Simulation summary

hexagonal B4InSc3 (P-6m2); DFT (r2SCAN); calculated density: 4.60 g/cm³; energy relative to competing phases: 47 meV per atom; E_coh per atom: 5.67 eV atom⁻¹; electronic density of states at the Fermi level N(E_F): 0.47 per eV per atom
orthorhombic Si2N2O(100)/orthorhombic Zn2PN3(100) heterojunction, lattice match 2; r²SCAN+rVV10 with HSE06 band edges; VBM of Si2N2O relative to Zn2PN3: -1.22 eV; CBM of Si2N2O relative to Zn2PN3: 1.22 eV
cubic ZnS(110) on a cubic Mg2Sn(110) substrate; r²SCAN+rVV10; work of separation (WoS): 0.582 J/m²; smallest cross-interface atomic separation: 2.42 Å; interfacial dipole energy: 1.17 eV
Fdd2 PdF4(100) on Pnnm FeSe2(001); r²SCAN+rVV10; work of separation (WoS): 2.56 J/m²; smallest cross-interface atomic separation: 1.75 Å; interfacial dipole energy: 4.54 eV
tetragonal In(110) on a tetragonal SnO2(100) substrate, lattice match 3; r²SCAN+rVV10 (remark: this method failed a lab check: work of separation); work of separation (WoS): 1.02 J/m²
LaPt/a-ZrO2 interface; r²SCAN with HSE06 band edges (remark: a learned potential made the glass; doubtful); Schottky barrier height for holes: 4.42 eV
Fm-3m MgO(100) on Fd-3m CoAl2O4(100); r²SCAN+rVV10; smallest cross-interface atomic separation: 1.84 Å; interfacial dipole energy: -1.86 eV
F-43m GaAs(110) on F-43m BN(110), fit 2; r²SCAN+rVV10; work of separation (WoS): 0.147 J/m²; smallest cross-interface atomic separation: 2.15 Å; interfacial dipole energy: -0.0224 eV
Fm-3m SrF2(111) on I41/a SrMoO4(101); r²SCAN+rVV10; work of separation (WoS): 0.519 J/m²; smallest cross-interface atomic separation: 2.51 Å; interfacial dipole energy: 0.360 eV
orthorhombic BeHoPt (Pnma); DFT (r2SCAN); cell volume per atom: 17 Å^3/atom
tetragonal double perovskite Ba2O6TaY, partner: Ag(111), face: (1 0 1); DFT (r2SCAN); work of adhesion W_ad on Ag(111) (r2SCAN): 0.53 J/m²
trigonal AlBaCuS7Si2 (P3_1); DFT (r2SCAN); energy relative to competing phases: 43 meV per atom